First-principles data

compound  space group  functional  crystal density [g/cm^3]  decomposition energy (negative if stable) [meV per atom]  cohesive energy [eV per atom]
triclinic BiMnVO5  No. 2  DFT-r2SCAN  5.86  -7  5.15